First-principles data

r2SCAN+rVV10 run on ScTaO3S in P-1 finished: formation energy = -2.97 eV/atom
r2SCAN run on NaTi2Se3 in P63/mmc finished: formation energy = -1.34 eV/atom
r2SCAN+rVV10 run on CuInAsO5 in P42/m finished: formation energy = -1.36 eV/atom
r2SCAN run on TaFePt2 in I4/mmm finished: formation energy = -0.61 eV/atom